Formula, Space group, Case, Method, Remark, Highest optical phonon frequency at Γ [1/cm]
C4Br6, C2/m, -, MACE-MPA-0+D3(BJ) (machine-learned potential), doubtful: it relaxed to a cell whose proportions differ from the given one's by over 8%; without LO-TO splitting, 2022
Au3Cu3Sn2, Pmmm, -, DFT (r2SCAN), without LO-TO splitting, 161
LaZn2In, Fm-3m, -, PET-OMat-S (machine-learned potential), without LO-TO splitting, 146
Bi2CN2O2, P63/mmc, -, MACE-MPA-0 (machine-learned potential), without LO-TO splitting, 2045
Ba2TlNbO6, Fm-3m, -, MACE-MPA-0 (machine-learned potential), without LO-TO splitting, 711
C2H3AuClN, P21/m, at 1 GPa, HSE06+D3(BJ), without LO-TO splitting, 3155
Cu9In4, P-43m, at 5 GPa, PET-OMAD-S (machine-learned potential), without LO-TO splitting, 249
GaSeTe, P1, -, DFT-PBEsol, without LO-TO splitting, 240